Computed values

beta-Si3N4 (P63/m), Pt on Si's site, charge +1, spin 1/2, about Cs symmetry, nucleus: N with 3 Si at 1.71 to 1.73 Å, 4.39 Å from the atom with the most spin by DD-PBE0 on HSE06 geometries → ¹⁴N Fermi contact hyperfine constant 4.27 MHz, nitrogen-14 anisotropic hyperfine parameter (A∥ − a)/2 1.50 MHz, ¹⁴N nuclear quadrupole coupling constant -2.08 MHz, Voronoi atomic spin population ρ 0.026 electrons